Simulation summary

| formula | symmetry | functional | energy separation ΔE to the next valence band [eV] |
|---|---|---|---|
| SrSnF<sub>6</sub> (strontium tin fluoride) | R-3m | r2SCAN meta-GGA | 0.48 |
| CdI (cadmium iodide) | P-3m1 | r2SCAN+rVV10 | 0.84 |